Formula	Space group	Case	Method	Remark	Result	experimental value
W8CoNiSi2	P422	-4.5% biaxial strain in the (001) plane	optB88-vdW	-	density of states within about 0.4 eV of the Fermi level 0.595 states/eV per atom	-
GeSi7	P-43m	-2.4% biaxial strain in the (001) plane	Tersoff (force field)	-	energy relative to the unstrained cell 10.69 meV/atom; mean in-plane stress, positive in tension -3.554 GPa	-
InB2N2Sb	Cm, monoclinic	-	DFT (PBEsol)	-	volume 15.9 Å³/atom	-
Zn2SSe	P3m1	-	DFT (PBE)	-	bulk modulus 63 GPa	-
Si4CSn3	Pm, monoclinic	under uniaxial strain of +2.4% in the [100] direction, other dimensions fixed	DFT-LDA	-	density of states within about 0.2 eV of the Fermi level 0.229 states/eV per atom	-
NiO	P4/nmm	-	rev-vdW-DF2	-	density 5.987 g/cm³; mean distance to the nearest neighbour 1.902 Å; lattice constant a 3.719 Å; lattice constant c 2.995 Å; mean distance from the Ni site to its 4 nearest neighbours 1.902 Å	NiO (bunsenite, Fm-3m): density = 6.809 g/cm³ (X-ray density)
GeSiN2O	Cm	-1.5% uniaxial strain along [010]	DFT (PBE)	-	lattice constant a 5.716 Å; lattice constant b 9.062 Å; lattice constant c 5.057 Å; density 3.670 g/cm³; mean distance to the nearest neighbour 1.726 Å; shortest distance from Ge to its first shell of neighbours 1.786 Å	-
AgIn	C2/m	-	DFT (PBEsol)	without LO-TO splitting	highest zone-center phonon frequency 161 cm-1	-